Computed values

1. S in place of Al at the Al$_3$Sc(111) / TaN(0001) (WC-type, N-terminated) coincidence interface, one impurity atom per 0.87 nm², near-coincidence match of 1:4 surface cells, in-plane rotation 0°, misfit accommodated by straining TaN -1.6% and -1.6%: RPBE (remark: not checked against measurements; an idealized interface, with no sites tried inside the TaN) segregation energy from a substitutional site in bulk Al3Sc (negative if bound) (most stable site) -0.61 eV